Calculated properties

Ru$_{2}$AgCu$_{3}$ (010) surface in Amm2, No. 38, 6.3 Å film by HISS -> electronic density of states near the Fermi level (within about 0.2 eV) 0.291 states/eV per atom
Sr4Au2N in I4/mmm, (100) surface, 10.1 Å film by MACE-MPA-0 (machine-learned potential) -> surface energy σ 0.3 J m-2
Ba$_{2}$HfOS$_{3}$ in Immm, No. 71, arsenic replacing sulfur (next to 1 Hf), 1 in 15 by DFT (r2SCAN) -> cell spin magnetic moment 1 μB, largest single-site spin moment (m$_{max}$) 0.516 μB
La2ZrRuAs2O2 in P-4m2 by DFT (PBEsol) -> average volume per atom 19 Å³ per atom
Fe$_{5}$Al$_{8}$ in I$\bar{4}$3m, No. 217, tin replacing aluminum (11-fold site), 1 in 16 by MACE-MPA-0 (machine-learned potential) -> substitution energy 1.1 eV
VCuAl in P4/nmm, No. 129 by DFT (PBEsol) -> electronic density of states near the Fermi level (within about 0.2 eV) 0.543 states/eV per atom, G$_{Hill}$ 78.43 GPa, E$_{VRH}$ 200.7 GPa, second-order elastic constant C$_{11}$ 212.8 GPa, second-order elastic constant C$_{12}$ 137.4 GPa, second-order elastic constant C$_{13}$ 106.4 GPa
Cu$_{5}$Zn$_{2}$Al in I4/mmm, No. 139 by PET-MAD-S 1.6 (machine-learned potential) -> G$_{Hill}$ 55.16 GPa, E$_{VRH}$ 143.6 GPa, second-order elastic constant C$_{11}$ 154.8 GPa, second-order elastic constant C$_{12}$ 100.4 GPa, second-order elastic constant C$_{13}$ 107.5 GPa, second-order elastic constant C$_{33}$ 147.5 GPa
YB$_{2}$C$_{2}$ in P4/mbm, No. 127, neutral boron self-interstitial, 40-atom cell, from the pure elements by SevenNet-0 (machine-learned potential) -> E$_{form}$ 2.1 eV
GaBP$_{2}$ in P$\bar{4}$m2, No. 115 by DFT (r2SCAN) -> lattice parameter along the a axis 3.487 Å, unit-cell edge length c 5.143 Å
ordered MgS$_{0.2}$Te$_{0.8}$ in Imm2, No. 44 by DFT (PBEsol) -> effective mass of electrons 0.20 m_0
Ti$_{2}$IrGe$_{2}$ in C2/m, No. 12 by DFT (PBEsol) -> average volume per atom 16 Å³ per atom
ScS (scandium monosulfide) in P6$_{3}$/mmc, No. 194, (10$\bar{1}$0)-oriented surface, 6.1 Å film by HISS -> electronic density of states near the Fermi level (within about 0.2 eV) 0.404 states/eV per atom